When Cd5ZnS4Te2 in P3m1 is calculated with HISS, the conduction-band effective mass is 0.17 m_e.

We ran PBEsol on CaSn2Te3 in Immm (remark: doubtful) and found that its average high-frequency dielectric constant is 24.86, its mean phonon thermal conductivity κph at a temperature of 300 K is 2.371 W/m-K, its direction-averaged lattice contribution to the thermal conductivity at 300 K with every element isotopically pure is 2.401 W/m-K and its polarization-averaged long-wavelength refractive index is 4.986.

We ran r²SCAN+D3(BJ)-ATM on Al5NPAs3 in Cm, monoclinic and found that its V/N is 19.1 Å³ per atom.

When TaNi3 in Pmmn is calculated with rMS-RPBEl (remark: doubtful: it includes the strain energy of another functional's geometry), the formation energy from the elements is -0.35 eV per atom.

When YScAlN3 (yttrium scandium aluminum nitride) in P3m1, trigonal (uniaxially strained by +2% along [0001]) is calculated with LAK, the conduction-band effective mass is 0.34 m_e.

When FeIr4 in I4/m is calculated with r²SCAN+SOC (remark: not the ground state), the net spin moment is 0.72 Bohr magnetons per atom.

We ran SCAN on MgAs2 (magnesium arsenide) in I4122, tetragonal and found that its hole effective mass mh* harmonically averaged over directions is 0.324 m_e.

We ran CHGNet 0.3.0 (machine-learned potential) on Pt4AgTiCu4 in Pmmm (-1.5% biaxial strain in the (100) plane) and found that its lowest q = 0 optical phonon frequency ν_opt (minus sign if imaginary) is 24.10 cm⁻¹.